- pseudowollastonite-type strontium metasilicate: DFT-r2SCAN lattice thermal conductivity along the most conductive direction at 300 K (BTE, r2SCAN) 3.69 W/(m K)